formula & space group & method & ρ [g/cc] & nearest-neighbor distance averaged over all atoms [Å] & a-axis lattice constant [Å] & b [Å] & lattice parameter c [Å] & β angle of the conventional unit cell [deg] \\
\hline
Sr$_2$Ca$_4$Te$_5$Se & C2/m & r2SCAN & 4.406 & 3.142 & 7.862 & 13.62 & 7.857 & 109.5 \\